Calculated properties

scalar-relativistic MP2 predicts that an isolated pair of neutral Sc and Y atoms (lowest electronic state found, head-on collision, by centre-of-mass energy) (remark: not checked against measurements) has a distance of closest approach at 1 eV of 1.961 angstrom, a distance of closest approach at 3 eV of 1.821 angstrom, a distance of closest approach at 10 eV of 1.603 angstrom, a distance of closest approach at 30 eV of 1.350 angstrom, a distance of closest approach at 100 eV of 1.062 angstrom and a distance of closest approach at 300 eV of 0.814 angstrom.
scalar-relativistic PBE0 predicts that the Pd + Pt system (two neutral atoms in free space) (lowest-energy state found, zero impact parameter, as a function of c.m. collision energy) (remark: not checked against measurements; lacks spin-orbit coupling, which matters here) has a distance of closest approach at 1 eV of 1.923 angstrom, a distance of closest approach at 3 eV of 1.840 angstrom, a distance of closest approach at 10 eV of 1.675 angstrom, a distance of closest approach at 30 eV of 1.469 angstrom and a distance of closest approach at 100 eV of 1.211 angstrom.
scalar-relativistic r2SCAN predicts that the Si + Mo system (two neutral atoms in free space) (lowest-energy state found, zero impact parameter, as a function of c.m. collision energy) (remark: not checked against measurements) has a distance of closest approach at 1 eV of 1.751 angstrom, a distance of closest approach at 3 eV of 1.664 angstrom, a distance of closest approach at 10 eV of 1.490 angstrom, a distance of closest approach at 30 eV of 1.275 angstrom, a distance of closest approach at 100 eV of 1.011 angstrom and a distance of closest approach at 300 eV of 0.760 angstrom.
scalar-relativistic r2SCAN predicts that the Na + Hf system (two neutral atoms in free space) (lowest-energy state found, zero impact parameter, as a function of c.m. collision energy) (remark: not checked against measurements; lacks spin-orbit coupling, which matters here) has a distance of closest approach at 1 eV of 2.230 angstrom, a distance of closest approach at 3 eV of 1.918 angstrom, a distance of closest approach at 10 eV of 1.568 angstrom, a distance of closest approach at 30 eV of 1.283 angstrom and a distance of closest approach at 100 eV of 0.979 angstrom.
scalar-relativistic ωB97M-V predicts that an isolated pair of neutral Sr and Xe atoms (lowest electronic state found, head-on collision, by centre-of-mass energy) (remark: not checked against measurements) has a distance of closest approach at 1000 eV of 0.705 angstrom and a distance of closest approach at 3000 eV of 0.4965 angstrom.
scalar-relativistic CCSD(T) predicts that an isolated pair of neutral He and Xe atoms (lowest electronic state found, head-on collision, by centre-of-mass energy) (remark: the same calculation in r2SCAN missed its lab check on noble gases' repulsion below 80 eV) has a distance of closest approach at 1 eV of 2.147 angstrom, a distance of closest approach at 3 eV of 1.808 angstrom, a distance of closest approach at 10 eV of 1.405 angstrom, a distance of closest approach at 30 eV of 1.030 angstrom, a distance of closest approach at 100 eV of 0.718 angstrom and a distance of closest approach at 300 eV of 0.4856 angstrom.
scalar-relativistic MP2 predicts that the Zr + Ag system (two neutral atoms in free space) (lowest-energy state found, zero impact parameter, as a function of c.m. collision energy) (remark: not checked against measurements) has a distance of closest approach at 1000 eV of 0.686 angstrom and a distance of closest approach at 3000 eV of 0.4844 angstrom.
scalar-relativistic CCSD(T) gives the Y + Ru system (two neutral atoms in free space) (lowest-energy state found, zero impact parameter, as a function of c.m. collision energy) (remark: not checked against measurements) a distance of closest approach at 10 eV of 1.499 angstrom, a distance of closest approach at 30 eV of 1.339 angstrom, a distance of closest approach at 100 eV of 1.117 angstrom, a distance of closest approach at 300 eV of 0.904 angstrom and a distance of closest approach at 1000 eV of 0.666 angstrom.